Calculated properties

r²SCAN run on Ga at the fcc Ag Σ5 (310)[001] symmetric tilt GB, replacing Ag at the most open boundary site, coverage of one solute atom per 1.07 nm² (remark: this method missed its lab check) finished: E_seg relative to a substitutional site in bulk Ag (negative if bound) = 0.18 eV